Relaxed structures from a DFT study of the reaction Si-C + HCl → Si-Cl + H-C of one molecule with one Si-C bond in amorphous silicon oxycarbide with 9% C and no H (modelled as Si42C10O64)

They can include metastable forms, forms that only their symmetry keeps from distorting, and reference structures, such as a clean host or a free molecule. Many lattices were held, and may come from another functional. Learned potentials proposed many of the starting structures, and made any amorphous part.

A cell of the film with the gas or its products, at a minimum along the reaction's path (10 C, 1 Cl, 1 H, 64 O and 42 Si atoms), relaxed in r2SCAN+rVV10:
118
Lattice="12.1767 0.158 0.2167 0.1586 11.6059 -0.4266 0.2166 -0.4225 12.1184" pbc="T T T"
Si 0.814 10.468 -0.303
Si 2.392 4.065 0.118
O 7.135 9.65 0.141
Si 4.49 6.033 0.259
C 3.733 2.806 0.541
C 4.915 7.863 0.497
Si 3.117 8.611 0.625
Si 11.953 4.845 0.827
Si 5.468 3.293 0.911
O 3.494 0.154 0.99
O 10.771 5.916 1.008
O 6.449 1.965 1.051
C 11.404 3.067 1.121
C 1.705 7.459 1.099
Si 9.457 2.897 1.208
O 0.538 10.095 1.247
C 8.351 4.521 1.366
Si 7.723 9.916 1.594
C 1.308 4.543 1.673
Si 3.162 1.545 1.765
O 3.822 5.769 1.809
O 7.679 11.479 1.766
O 9.284 9.636 1.925
O 3.174 9.656 1.866
Si 9.565 5.669 2.006
Si 0.59 8.656 1.979
O 1.597 1.75 2.17
Si 2.241 6.065 2.267
Si 5.758 7.763 2.268
O 11.314 8.138 2.25
Si 7.306 1.427 2.358
Si 0.537 2.975 2.385
O 5.728 3.89 2.429
O 8.947 7.084 2.404
O 8.782 2.103 2.48
O 6.931 8.861 2.514
O 6.407 6.321 2.551
Si 7.021 4.819 2.701
H 10.23 11.299 2.686
Si 9.828 8.383 2.769
O 5.273 10.87 2.964
O 3.946 1.575 3.184
Si 4.091 9.769 3.174
O 10.217 4.927 3.308
O 4.669 8.259 3.39
O 0.997 8.871 3.533
O 6.496 1.54 3.771
O 2.034 6.536 3.845
Si 5.096 0.78 4.007
Cl 10.713 0.083 4.158
O 12.251 3.133 4.164
O 7.729 4.581 4.153
O 9.768 8.471 4.376
O 3.189 10.339 4.355
Si 9.289 4.646 4.625
Si 1.151 7.705 4.644
O 11.901 7.183 5.235
O 9.847 3.273 5.278
O 9.531 5.972 5.519
Si 10.307 7.406 5.473
Si 3.493 11.424 5.521
O 4.717 0.596 5.585
Si 11.441 3.02 5.574
O 2.168 0.929 5.943
O 1.719 8.454 5.985
O 11.788 1.65 6.385
O 11.814 4.202 6.632
O 3.361 10.479 6.846
O 9.97 8.059 6.893
O 0.828 10.932 6.933
Si 0.907 0.911 6.967
Si 1.918 9.697 7.039
Si 11.168 4.575 8.082
O 1.38 1.853 8.204
O 9.614 4.058 8.227
O 11.314 6.18 8.201
Si 10.347 7.461 8.334
O 1.865 9.076 8.524
O 2.378 4.377 8.791
O 7.069 3.378 9.107
O 9.043 6.921 9.138
O 11.036 8.731 9.052
Si 1.351 3.148 9.215
O 4.981 4.953 9.155
O 3.378 6.998 9.206
Si 8.683 3.304 9.326
O 12.012 3.874 9.264
O 9.159 1.752 9.438
Si 3.454 5.375 9.53
Si 2.326 8.151 9.75
O 4.673 2.49 9.944
Si 5.726 3.75 9.962
O 9.887 10.978 10.065
O 6.897 7.886 10.211
O 1.16 7.19 10.381
Si 10.567 9.534 10.37
Si 8.43 7.433 10.538
O 3.605 0.177 10.554
Si 9.906 0.972 10.644
O 11.49 1.337 10.648
O 8.884 4.02 10.766
Si 3.571 1.759 10.906
C 1.828 2.495 10.905
O 5.282 9.83 10.924
O 9.484 8.555 11.077
Si 3.896 10.596 11.225
C 2.667 9.233 11.258
O 11.881 9.743 11.251
O 0.533 4.962 11.351
C 3.202 5.228 11.355
Si 6.117 8.563 11.465
Si 0.386 1.495 11.622
Si 1.596 6.184 11.587
O 8.248 6.316 11.701
C 6.082 4.283 11.776
Si 7.927 4.723 11.891
O 0.974 0.045 12.088
O 9.301 1.514 12.052

A cell of the film after the reaction (10 C, 1 Cl, 1 H, 64 O and 42 Si atoms), relaxed in r2SCAN+rVV10:
118
Lattice="12.1767 0.158 0.2167 0.1586 11.6059 -0.4266 0.2166 -0.4225 12.1184" pbc="T T T"
Si 0.735 10.499 -0.253
O 0.658 0.519 0.077
Si 2.299 3.97 0.157
O 7.157 9.317 0.154
Si 4.396 5.961 0.301
C 3.707 2.771 0.542
C 4.827 7.777 0.553
C 11.112 3.105 0.651
Si 3.048 8.562 0.682
Si 11.848 4.775 0.814
Si 9.246 2.885 0.906
Si 5.436 3.278 0.905
O 6.387 1.937 1.006
O 10.72 5.919 0.981
O 3.514 0.111 1.061
C 1.636 7.4 1.145
C 8.264 4.514 1.325
O 0.464 10.054 1.278
O 7.529 11.37 1.464
H 11.352 2.67 1.63
Si 7.682 9.803 1.58
C 1.164 4.39 1.733
Si 3.338 1.521 1.83
O 3.716 5.654 1.843
O 3.125 9.611 1.918
Si 9.525 5.622 1.976
Si 0.528 8.614 2.012
O 9.219 9.612 2.02
Si 7.312 1.309 2.223
O 8.766 2.014 2.225
Si 2.141 5.979 2.3
Si 5.705 7.694 2.328
O 11.258 8.095 2.286
O 5.711 3.835 2.439
O 1.904 1.789 2.504
O 8.919 7.016 2.481
O 6.355 6.256 2.641
O 6.876 8.799 2.555
Si 7.005 4.757 2.72
Si 9.777 8.345 2.822
Si 0.83 2.899 2.928
O 5.29 10.762 2.991
O 4.242 1.56 3.169
O 10.24 4.814 3.213
Si 4.062 9.719 3.213
Cl 11.485 1.551 3.309
O 4.607 8.197 3.44
O 0.957 8.836 3.563
O 6.704 1.332 3.748
O 1.994 6.484 3.869
Si 5.262 0.663 4.031
O 7.796 4.46 4.127
O 0.608 3.433 4.443
O 9.774 8.467 4.428
O 3.188 10.352 4.384
Si 9.371 4.582 4.576
Si 1.149 7.673 4.676
O 10.067 3.318 5.301
O 11.91 7.152 5.291
O 9.551 5.938 5.433
Si 10.314 7.367 5.49
O 4.847 0.503 5.606
Si 3.591 11.392 5.564
Si 11.636 3.148 5.757
O 2.32 0.95 6.038
O 1.756 8.427 5.998
O 11.914 1.683 6.41
O 11.845 4.252 6.906
O 9.972 7.964 6.924
O 3.441 10.416 6.869
O 0.917 10.929 6.929
Si 1.006 0.912 6.996
Si 1.975 9.668 7.055
O 1.4 1.87 8.241
O 9.541 4.115 8.293
Si 11.11 4.578 8.297
Si 10.32 7.445 8.397
O 11.293 6.169 8.453
O 1.875 9.06 8.546
O 2.264 4.414 8.827
O 6.98 3.355 9.092
O 8.956 6.969 9.129
O 11.046 8.722 9.057
O 4.885 4.915 9.163
O 9.117 1.734 9.271
Si 1.306 3.142 9.262
Si 8.592 3.275 9.307
O 3.34 6.99 9.298
O 11.919 3.78 9.445
Si 3.377 5.359 9.579
Si 2.277 8.15 9.807
O 4.61 2.44 9.937
O 9.754 10.894 9.915
Si 5.641 3.715 9.96
O 6.784 7.8 10.193
Si 10.523 9.529 10.347
O 1.108 7.186 10.437
Si 9.812 0.881 10.463
O 11.432 1.106 10.477
Si 8.352 7.453 10.544
O 3.593 0.113 10.615
O 8.777 3.939 10.778
Si 3.53 1.704 10.92
C 1.783 2.421 10.903
O 5.269 9.766 11.048
O 9.463 8.539 11.064
C 2.604 9.229 11.322
O 11.809 9.826 11.251
Si 3.882 10.548 11.303
O 0.52 4.915 11.395
C 3.123 5.162 11.4
Si 0.264 1.438 11.454
Si 6.042 8.427 11.498
Si 1.543 6.155 11.624
O 8.219 6.29 11.671
O 9.088 1.423 11.814
C 6.006 4.264 11.772
Si 7.835 4.725 11.87

A cell of the film with the gas or its products, at a minimum along the reaction's path (10 C, 1 Cl, 1 H, 64 O and 42 Si atoms), relaxed in r2SCAN+rVV10:
118
Lattice="12.1767 0.158 0.2167 0.1586 11.6059 -0.4266 0.2166 -0.4225 12.1184" pbc="T T T"
Si 0.774 10.409 -0.318
Si 2.333 4 0.092
O 7.148 9.449 0.145
Si 4.434 5.967 0.239
C 3.674 2.746 0.526
C 4.857 7.79 0.489
Si 3.067 8.542 0.61
Si 11.887 4.782 0.804
Si 5.406 3.243 0.896
O 3.43 0.092 0.993
O 6.402 1.932 1.019
O 10.704 5.848 0.986
C 11.348 3 1.098
C 1.644 7.396 1.076
Si 9.399 2.819 1.192
O 0.492 10.046 1.236
C 8.29 4.45 1.361
Si 7.67 9.839 1.599
O 7.519 11.403 1.641
C 1.244 4.483 1.652
Si 3.107 1.489 1.755
O 3.76 5.7 1.791
Si 0.525 8.595 1.948
O 3.112 9.581 1.857
Si 9.5 5.613 1.991
O 9.217 9.627 1.999
O 1.541 1.691 2.159
Si 2.18 6.002 2.233
O 11.246 8.087 2.193
Si 7.245 1.348 2.313
Si 5.7 7.699 2.266
Si 0.477 2.913 2.358
O 5.658 3.832 2.418
O 8.893 7.037 2.383
O 8.735 1.995 2.455
O 6.356 6.258 2.535
O 6.855 8.81 2.534
Si 6.955 4.751 2.697
Si 9.774 8.336 2.758
O 5.199 10.802 2.955
O 3.894 1.522 3.173
Si 4.026 9.697 3.166
O 10.16 4.876 3.294
O 4.597 8.181 3.384
O 0.907 8.8 3.513
O 6.45 1.456 3.738
O 2.007 6.486 3.828
Si 5.04 0.715 3.987
O 12.172 3.046 4.132
O 7.674 4.509 4.142
O 3.121 10.267 4.346
O 9.755 8.398 4.367
Si 9.233 4.576 4.608
Si 1.09 7.644 4.629
H 3.655 5.904 4.905
O 9.786 3.192 5.247
O 11.862 7.084 5.222
O 9.483 5.892 5.514
Si 10.267 7.321 5.463
Si 3.438 11.36 5.504
O 4.662 0.53 5.567
Si 11.377 2.936 5.551
Cl 4.536 5.362 5.672
O 2.11 0.861 5.923
O 1.667 8.387 5.964
O 11.719 1.542 6.321
O 11.753 4.102 6.621
O 3.308 10.416 6.831
Si 0.838 0.834 6.932
O 9.931 7.986 6.876
O 0.77 10.856 6.907
Si 1.868 9.63 7.024
Si 11.106 4.495 8.068
O 1.292 1.787 8.169
O 9.554 3.98 8.214
O 11.257 6.1 8.175
Si 10.3 7.389 8.321
O 1.818 9.012 8.507
O 2.319 4.306 8.771
O 11.003 8.657 9.029
O 7.011 3.304 9.094
O 4.928 4.884 9.138
O 8.993 6.858 9.123
Si 1.292 3.077 9.189
O 3.328 6.932 9.187
Si 8.625 3.225 9.315
O 11.951 3.807 9.255
O 9.103 1.673 9.42
Si 3.4 5.307 9.5
Si 2.282 8.087 9.733
O 4.619 2.423 9.93
Si 5.67 3.683 9.947
O 9.846 10.899 10.045
O 6.843 7.813 10.189
O 1.11 7.131 10.362
Si 10.536 9.458 10.351
Si 8.382 7.369 10.528
O 3.577 0.104 10.553
Si 9.853 0.895 10.625
O 11.436 1.265 10.627
O 8.825 3.936 10.758
Si 3.52 1.689 10.892
C 1.774 2.424 10.879
O 5.274 9.783 10.983
O 9.463 8.472 11.058
C 2.631 9.168 11.244
O 11.852 9.674 11.226
Si 3.867 10.53 11.232
O 0.474 4.899 11.331
C 3.145 5.163 11.333
Si 6.082 8.473 11.466
Si 0.331 1.428 11.599
Si 1.54 6.119 11.563
O 8.201 6.238 11.679
C 6.022 4.223 11.761
Si 7.871 4.65 11.879
O 9.247 1.443 12.03
O 0.929 -0.015 12.07

A cell of the film after the reaction (10 C, 1 Cl, 1 H, 64 O and 42 Si atoms), relaxed in r2SCAN+rVV10:
118
Lattice="12.1767 0.158 0.2167 0.1586 11.6059 -0.4266 0.2166 -0.4225 12.1184" pbc="T T T"
Si 0.885 10.454 -0.334
Si 2.493 4.104 0.005
O 7.185 9.723 0.133
Si 4.56 6.073 0.196
C 4.97 7.903 0.436
C 3.737 2.778 0.517
Si 3.175 8.646 0.573
O 3.494 0.14 0.912
Si 5.465 3.283 0.925
Si 12.102 4.757 1.045
C 1.754 7.526 1.048
O 6.457 1.971 1.112
O 0.637 10.17 1.241
Si 9.463 2.858 1.334
C 11.472 2.996 1.32
C 8.393 4.511 1.433
O 10.978 5.829 1.409
C 1.596 4.652 1.542
Si 7.724 9.939 1.619
Si 3.109 1.496 1.722
O 3.949 5.898 1.779
O 3.245 9.679 1.824
Si 0.611 8.704 1.93
O 7.605 11.483 1.881
O 9.265 9.641 1.963
O 11.319 8.235 2.107
O 1.52 1.572 2.174
Si 9.627 5.579 2.191
Si 2.367 6.199 2.2
Si 5.752 7.766 2.229
H 1.915 3.911 2.257
O 5.701 3.92 2.43
Si 7.261 1.432 2.455
O 6.454 6.347 2.499
O 9.035 7.03 2.508
O 6.91 8.867 2.492
O 8.743 2.091 2.599
Si 6.998 4.837 2.722
Si 0.263 2.424 2.8
Si 9.87 8.393 2.755
O 3.894 1.559 3.13
O 5.259 10.882 3.078
Si 4.091 9.759 3.182
O 4.665 8.245 3.368
O 10.123 4.713 3.495
O 0.927 8.877 3.511
O 6.404 1.578 3.845
O 2.104 6.618 3.781
Si 4.998 0.813 4.048
O 11.405 2.095 4.186
Cl 1.328 3.597 4.233
O 7.594 4.634 4.225
O 3.112 10.297 4.319
O 9.877 8.486 4.369
Si 1.131 7.693 4.598
Si 9.125 4.592 4.782
O 11.914 7.077 5.165
O 9.459 3.179 5.513
Si 10.332 7.368 5.459
Si 3.277 11.424 5.471
O 4.455 0.697 5.586
O 9.47 5.975 5.562
Si 11.008 2.65 5.708
O 1.816 0.779 5.876
O 1.641 8.433 5.964
O 11.599 3.939 6.561
O 11.416 1.418 6.696
O 3.22 10.497 6.814
O 10.05 8.058 6.878
Si 0.69 0.787 7.06
Si 1.828 9.645 7.054
O 0.681 10.821 7.077
Si 11.139 4.484 8.03
O 11.313 6.096 8.065
O 1.323 1.781 8.193
O 9.602 3.997 8.303
Si 10.401 7.409 8.306
O 1.85 8.998 8.516
O 2.438 4.308 8.754
O 7.099 3.328 9.144
O 5.037 4.931 9.124
O 9.11 6.874 9.139
O 3.397 6.962 9.12
O 11.093 8.657 9.064
Si 1.369 3.106 9.175
O 12.061 3.892 9.213
Si 8.699 3.238 9.405
O 9.153 1.683 9.543
Si 3.5 5.35 9.468
Si 2.349 8.085 9.723
O 4.693 2.493 9.942
Si 5.759 3.739 9.969
O 10.008 10.949 10.13
O 6.984 7.899 10.21
O 1.188 7.113 10.352
Si 10.644 9.474 10.386
O 3.627 0.167 10.481
Si 8.499 7.397 10.539
Si 9.942 0.947 10.748
O 11.491 1.439 10.741
O 8.916 3.95 10.842
Si 3.591 1.736 10.879
C 1.855 2.501 10.883
O 5.345 9.855 10.857
O 9.547 8.513 11.091
Si 3.937 10.583 11.143
C 2.72 9.212 11.197
C 3.263 5.256 11.288
O 11.964 9.646 11.264
Si 6.193 8.611 11.438
O 0.518 4.93 11.51
Si 1.611 6.151 11.593
Si 0.44 1.507 11.682
O 8.305 6.285 11.705
C 6.117 4.277 11.784
Si 7.975 4.701 11.944
O 1.026 0.023 11.998
O 9.352 1.453 12.179

A cell of the film with the gas or its products, at a minimum along the reaction's path (10 C, 1 Cl, 1 H, 64 O and 42 Si atoms), relaxed in r2SCAN+rVV10:
118
Lattice="12.1767 0.158 0.2167 0.1586 11.6059 -0.4266 0.2166 -0.4225 12.1184" pbc="T T T"
Si 0.814 10.429 -0.216
O 0.753 0.427 0.052
Si 2.374 4.019 0.193
O 7.191 9.458 0.224
Si 4.472 5.984 0.341
C 3.716 2.764 0.623
C 4.897 7.808 0.585
Si 3.105 8.563 0.713
Si 11.933 4.802 0.903
Si 5.447 3.26 0.992
O 3.478 0.111 1.089
O 6.444 1.95 1.111
O 10.748 5.867 1.083
C 11.391 3.019 1.195
C 1.689 7.415 1.179
Si 9.444 2.839 1.287
O 0.531 10.063 1.336
C 8.335 4.471 1.454
Si 7.715 9.853 1.679
O 7.563 11.417 1.715
C 1.288 4.501 1.75
Si 3.153 1.506 1.854
O 3.803 5.717 1.889
O 3.158 9.602 1.958
Si 9.545 5.633 2.088
Si 0.572 8.614 2.055
O 9.263 9.641 2.075
O 1.587 1.709 2.26
Si 2.225 6.021 2.346
O 11.292 8.104 2.299
Si 7.289 1.361 2.402
Si 5.743 7.716 2.362
O 8.777 2.012 2.546
Si 0.522 2.932 2.456
O 5.705 3.849 2.515
O 8.936 7.056 2.479
O 6.397 6.275 2.639
O 6.901 8.827 2.616
Si 7.003 4.769 2.788
Si 9.817 8.358 2.852
O 5.249 10.816 3.056
O 3.945 1.537 3.269
Si 4.073 9.715 3.27
O 10.199 4.891 3.39
O 4.645 8.201 3.481
O 0.955 8.826 3.617
O 6.5 1.464 3.83
O 2.022 6.499 3.921
Si 5.09 0.729 4.087
O 12.213 3.066 4.229
O 7.713 4.532 4.238
O 3.171 10.291 4.449
O 9.788 8.43 4.46
Si 9.273 4.602 4.707
Si 1.138 7.66 4.729
O 9.828 3.219 5.349
O 11.897 7.121 5.327
Si 11.42 2.96 5.649
O 9.523 5.922 5.606
Si 10.303 7.355 5.557
Si 3.487 11.383 5.608
O 4.709 0.557 5.667
O 2.158 0.886 6.021
O 1.712 8.411 6.064
O 11.764 1.566 6.42
O 11.797 4.127 6.719
O 3.35 10.448 6.937
Si 0.884 0.856 7.028
Cl 6.062 7.778 6.981
O 9.965 8.018 6.971
O 0.815 10.88 7.007
Si 1.915 9.652 7.12
Si 11.147 4.52 8.164
H 6.298 7.694 8.246
O 1.335 1.813 8.265
O 9.595 4.003 8.309
O 11.288 6.125 8.273
Si 10.334 7.416 8.411
O 1.863 9.033 8.607
O 2.364 4.33 8.867
O 11.041 8.678 9.125
O 7.051 3.325 9.19
O 4.969 4.909 9.236
O 9.02 6.891 9.213
Si 1.332 3.1 9.286
O 3.375 6.955 9.296
Si 8.666 3.248 9.409
O 11.994 3.835 9.352
O 9.146 1.696 9.514
Si 3.44 5.328 9.608
Si 2.322 8.11 9.834
O 4.656 2.445 10.023
Si 5.71 3.703 10.043
O 9.886 10.922 10.142
O 6.875 7.832 10.27
Si 10.579 9.482 10.445
O 1.154 7.15 10.462
O 3.617 0.125 10.65
Si 8.424 7.394 10.626
Si 9.896 0.918 10.72
O 11.48 1.284 10.723
O 8.866 3.963 10.85
Si 3.56 1.71 10.989
C 1.815 2.445 10.976
O 5.312 9.799 11.07
O 9.505 8.494 11.152
C 2.671 9.189 11.345
O 11.893 9.696 11.324
Si 3.905 10.551 11.328
O 0.518 4.92 11.43
C 3.185 5.181 11.434
Si 6.112 8.49 11.562
Si 0.374 1.448 11.696
Si 1.582 6.141 11.667
O 8.23 6.262 11.771
C 6.063 4.242 11.857
Si 7.911 4.67 11.974
O 9.289 1.468 12.122

A cell of the film after the reaction (10 C, 1 Cl, 1 H, 64 O and 42 Si atoms), relaxed in r2SCAN+rVV10:
118
Lattice="12.1767 0.158 0.2167 0.1586 11.6059 -0.4266 0.2166 -0.4225 12.1184" pbc="T T T"
Si 0.875 10.352 -0.236
O 7.758 10.674 -0.131
O 0.712 0.351 0.024
Si 2.313 3.915 0.148
Si 4.402 5.779 0.323
C 4.805 7.557 0.467
C 3.666 2.67 0.614
Si 3.14 8.423 0.663
Si 11.883 4.75 0.835
Si 5.423 3.124 0.984
O 10.727 5.853 0.996
C 11.331 2.973 1.143
C 1.689 7.327 1.14
O 3.264 0.045 1.198
O 6.377 1.778 1.223
Si 9.393 2.818 1.236
O 0.607 10.004 1.32
C 8.325 4.47 1.356
Si 7.941 10.127 1.387
O 6.98 8.86 1.593
C 1.222 4.439 1.7
Si 3.046 1.486 1.892
O 3.749 5.564 1.881
O 3.273 9.419 1.939
O 9.399 9.666 1.908
Si 9.52 5.647 2.002
Si 5.89 7.727 1.98
Si 0.615 8.549 2.024
O 1.478 1.676 2.26
Si 2.186 5.931 2.314
O 11.331 8.051 2.282
O 7.688 11.416 2.27
Si 0.426 2.904 2.418
O 5.71 3.838 2.446
O 6.484 6.294 2.421
O 8.938 7.096 2.357
Si 7.264 1.373 2.571
O 8.73 2.086 2.557
Si 7.002 4.776 2.672
Si 9.843 8.377 2.749
O 5.244 10.951 2.957
Si 4.263 9.684 3.171
O 3.837 1.6 3.305
O 10.165 4.911 3.316
O 5.12 8.314 3.3
O 0.993 8.785 3.586
O 6.393 1.623 3.934
O 1.999 6.433 3.891
Si 5.008 0.809 4.105
O 7.68 4.567 4.143
O 12.126 3.047 4.19
O 9.754 8.433 4.368
O 3.364 10.054 4.44
Si 9.235 4.611 4.629
Si 1.122 7.609 4.691
O 9.76 3.224 5.29
O 11.857 7.1 5.253
O 9.473 5.931 5.532
Si 10.268 7.357 5.478
Si 3.441 11.239 5.544
Si 11.344 2.919 5.608
O 4.609 0.529 5.664
O 2.027 0.652 5.864
O 1.658 8.343 6.053
O 11.692 1.513 6.367
O 11.741 4.077 6.677
Si 0.815 0.752 6.947
O 9.947 7.994 6.914
O 3.278 10.379 6.918
O 0.732 10.797 7.01
Si 1.847 9.58 7.119
O 1.331 1.735 8.147
Si 11.093 4.437 8.129
O 9.549 3.888 8.261
O 11.185 6.044 8.253
Si 10.272 7.366 8.358
O 1.853 8.95 8.6
O 2.343 4.227 8.811
O 11.014 8.587 9.108
Si 1.309 2.995 9.214
O 7.012 3.163 9.154
O 4.945 4.774 9.208
O 8.929 6.913 9.162
O 11.97 3.738 9.289
O 3.371 6.841 9.253
Cl 6.934 11.178 9.292
Si 8.63 3.135 9.371
O 9.142 1.595 9.503
Si 3.418 5.212 9.573
Si 2.356 8.024 9.81
O 4.598 2.311 9.987
Si 5.669 3.55 10.006
O 9.96 10.806 10.171
O 1.177 7.078 10.437
O 7.141 8.387 10.36
Si 10.642 9.357 10.473
Si 8.423 7.421 10.608
O 3.607 0.007 10.715
Si 9.877 0.817 10.72
O 11.447 1.221 10.696
O 8.822 3.917 10.778
C 1.776 2.336 10.922
Si 6.883 9.908 10.851
Si 3.516 1.601 10.982
O 9.629 8.322 11.247
C 2.741 9.097 11.327
O 11.983 9.551 11.301
O 0.488 4.843 11.358
C 3.137 5.04 11.391
O 5.423 9.955 11.506
Si 3.909 10.502 11.461
Si 1.569 6.047 11.631
O 7.969 6.226 11.589
Si 0.338 1.371 11.667
H 5.554 7.525 11.715
C 6.023 4.065 11.812
Si 7.833 4.614 11.882
O 9.241 1.389 12.108

A cell of the film after the reaction (10 C, 1 Cl, 1 H, 64 O and 42 Si atoms), relaxed in r2SCAN+rVV10:
118
Lattice="11.4653 -0.0098 0.0348 -0.0104 11.7536 -0.1837 0.0364 -0.1831 11.8966" pbc="T T T"
Si 0.854 6.23 -0.072
O 1.083 7.833 -0.059
Si 8.158 8.587 0.084
O 3.353 0.539 0.237
Si 5.332 9.415 0.242
Si 2.542 3.93 0.325
O 0.197 10.274 0.386
O 9.155 5.361 0.613
Si 5.608 3.841 0.718
O 1.115 3.313 0.812
C 9.801 8.211 0.94
Si 8.644 3.883 1.083
O 3.939 9.206 1.097
C 6.948 9.486 1.183
C 8.084 0.984 1.473
Si 9.958 6.426 1.533
C 3.862 3.881 1.618
C 0.253 5.855 1.658
Si 3.124 0.128 1.795
O 4.115 6.748 1.942
Si 0.395 10.804 1.886
Si 7.56 11.118 1.949
O 11.244 0.525 1.98
H 7.453 1.728 1.979
Si 0.145 3.943 1.974
C 6.991 4.02 2.023
C 9.952 3.175 2.127
O 1.984 10.852 2.104
O 9.126 10.735 2.245
O 4.555 11.422 2.168
Si 9.862 1.301 2.314
O 6.791 6.928 2.371
Si 3.76 8.269 2.409
Si 9.667 9.238 2.524
O 2.728 1.47 2.566
Si 3.87 5.365 2.749
Si 6.885 8.502 2.716
O 2.161 8.084 2.853
Si 3.749 2.606 3.014
O 9.35 6.205 3.042
O 11.188 9.69 2.972
Si 6.756 5.495 3.059
Si 1.228 6.702 3.114
O 5.285 2.097 3.263
O 0.791 3.566 3.434
O 8.399 8.68 3.43
O 6.75 11.304 3.393
C 5.256 8.966 3.526
Si 5.191 10.808 3.518
O 5.24 5.063 3.58
Si 9.526 3.042 3.946
Si 6.451 3.087 3.852
O 10.001 1.461 3.995
C 2.484 5.654 3.979
O 7.962 2.742 4.254
O 0.045 6.756 4.269
O 3.123 3.082 4.449
Si 10.091 5.972 4.48
Si 1.824 4.052 4.577
O 7.418 5.486 4.553
O 4.205 11.238 4.74
O 10.05 4.351 4.78
O 4.595 6.988 5.106
Si 5.497 8.287 5.226
Si 3.091 6.587 5.453
O 9.345 6.698 5.706
O 6.963 7.796 5.702
Cl 5.768 3.257 5.808
Si 7.757 6.396 5.861
O 2.16 7.886 5.859
O 1.104 4.103 6.04
Si 4.147 10.659 6.26
O 4.981 9.277 6.37
O 3.393 5.751 6.82
O 2.682 10.286 6.85
O 7.49 5.62 7.233
Si 2.007 8.837 7.196
O 5.02 -0.036 7.252
Si 0.903 4.441 7.62
O 0.488 9.135 7.671
O 1.273 5.981 8.055
O 10.844 4.509 8.211
Si 2.848 6.346 8.236
O 2.863 7.973 8.338
O 1.924 3.468 8.442
O 10.309 7.249 8.483
O 9.496 9.984 8.535
Si 5.808 0.017 8.634
O 6.634 1.395 8.688
Si 10.675 8.823 8.681
O 6.882 10.583 8.725
Si 7.45 5.302 8.817
O 4.587 3.035 8.858
O 7.033 3.813 9.216
Si 10.416 5.775 9.205
Si 3.242 3.747 9.359
O 3.478 5.386 9.372
O 6.329 6.298 9.438
Si 6.014 2.628 9.541
O 8.873 5.484 9.543
Si 8.293 10.508 9.554
O 4.576 0.163 9.701
O 11.08 8.914 10.224
O 8.388 0.197 10.563
O 11.328 5.747 10.591
O 8.294 9.316 10.649
O 3.032 3.073 10.824
Si 6.127 6.51 11.029
O 5.26 7.886 11.198
Si 4.791 0.408 11.289
C 5.943 1.994 11.388
O 5.458 10.699 11.455
Si 7.799 1.347 11.622
O 8.562 2.808 11.592
O 7.564 6.963 11.62
O 5.667 5.061 11.677
O 2.305 5.291 11.742
Si 11.305 8.639 11.772

A cell of the film with the gas or its products, at a minimum along the reaction's path (10 C, 1 Cl, 1 H, 64 O and 42 Si atoms), relaxed in r2SCAN+rVV10:
118
Lattice="12.1767 0.158 0.2167 0.1586 11.6059 -0.4266 0.2166 -0.4225 12.1184" pbc="T T T"
Si 0.747 10.34 -0.289
Si 2.445 3.951 0.18
O 7.019 9.701 0.166
Si 4.545 5.939 0.326
C 4.926 7.785 0.541
C 3.773 2.68 0.576
Si 3.137 8.525 0.689
Si 5.506 3.177 0.95
O 3.482 0.039 1.009
Si 12.064 4.706 0.99
O 6.487 1.852 1.115
C 11.451 2.955 1.194
C 1.748 7.359 1.182
Si 9.489 2.819 1.255
O 10.974 5.813 1.298
O 0.559 10.026 1.286
C 8.411 4.471 1.381
Si 7.728 9.859 1.578
Si 3.187 1.425 1.797
C 1.414 4.387 1.8
O 9.295 9.519 1.772
O 3.872 5.685 1.879
O 3.201 9.574 1.924
O 7.722 11.397 1.904
Si 0.615 8.582 2.014
Si 9.635 5.564 2.096
O 1.612 1.584 2.202
O 11.336 8.098 2.237
Si 5.793 7.695 2.293
Si 7.336 1.345 2.44
Si 2.296 5.957 2.359
O 8.99 6.989 2.395
O 8.805 2.046 2.539
Si 0.579 2.819 2.462
O 5.777 3.803 2.454
O 6.977 8.78 2.511
O 6.44 6.246 2.554
Si 7.057 4.75 2.722
Si 9.832 8.331 2.694
O 5.299 10.786 3.04
O 3.963 1.472 3.218
Si 4.122 9.68 3.233
O 10.202 4.791 3.413
O 4.718 8.177 3.436
O 1.006 8.806 3.57
O 6.502 1.475 3.844
O 2.056 6.466 3.92
Si 5.107 0.7 4.072
O 12.209 2.94 4.212
O 7.71 4.51 4.199
O 9.761 8.46 4.302
O 3.206 10.231 4.414
Si 9.256 4.583 4.715
Si 1.136 7.634 4.679
O 11.866 7.118 5.193
O 9.81 3.21 5.386
Si 10.276 7.398 5.419
O 9.48 5.968 5.53
O 4.684 0.526 5.643
Si 11.407 2.911 5.633
Si 3.47 11.331 5.575
O 2.122 0.816 5.994
O 1.667 8.377 6.036
O 11.732 1.526 6.432
O 11.833 4.1 6.655
O 9.964 8.142 6.798
O 3.327 10.388 6.903
Si 0.864 0.82 7.025
O 0.798 10.848 7.03
Si 1.884 9.607 7.103
O 11.18 6.172 8.014
Si 11.163 4.556 8.075
O 1.328 1.803 8.237
Si 10.225 7.465 8.231
O 9.629 3.998 8.265
O 1.845 8.945 8.575
O 2.435 4.292 8.848
O 8.808 7.027 8.901
O 10.981 8.651 9.039
O 7.08 3.292 9.124
O 5.025 4.868 9.206
Si 1.357 3.098 9.252
Si 8.692 3.233 9.348
O 12.071 3.947 9.268
O 3.421 6.909 9.271
O 9.169 1.686 9.454
Si 3.506 5.284 9.592
Si 2.353 8.045 9.799
O 4.699 2.39 9.978
Si 5.753 3.651 10.006
O 9.994 10.965 10.056
O 6.769 7.841 10.2
O 1.225 7.012 10.441
Si 8.319 7.397 10.405
Si 10.508 9.463 10.357
H 11.847 6.733 10.492
O 3.553 0.084 10.57
Si 9.944 0.951 10.666
O 11.505 1.398 10.655
O 8.875 3.916 10.802
Cl 10.716 6.171 10.837
Si 3.586 1.663 10.932
C 1.856 2.412 10.945
O 9.251 8.63 10.936
O 5.197 9.729 10.897
Si 3.838 10.502 11.239
C 2.625 9.123 11.306
O 11.812 9.521 11.307
C 3.276 5.119 11.424
O 0.68 4.796 11.52
Si 6.067 8.512 11.487
O 8.119 6.256 11.578
Si 0.403 1.422 11.653
Si 1.702 6.057 11.7
C 6.109 4.17 11.826
Si 7.933 4.662 11.907
O 0.89 -0.088 12.044
O 9.339 1.444 12.092
